Calculated properties

Crystal  System  Method  Remark  Gain of s electrons in the atom's sphere (relative to the same atom without the defect)
amorphous InGaZnO$_4$ (a-InGaZnO$_4$)  Zn atom (with a share of the trapped electrons; neighbours O at 1.97, 2.04 and 2.12 Å; nearest metal Ga at 2.42 Å; 1.68 Å from the defect) at an O vacancy (charge 0; the missing O was bonded to 1 In, 1 Ga and 1 Zn; nearest metals Zn at 1.7 Å, Ga at 1.7 Å, In at 2.5 Å, Ga at 2.6 Å and In at 2.9 Å)  DFT (r2SCAN)  a learned potential made the glass; includes a lasting rearrangement of the glass  0.08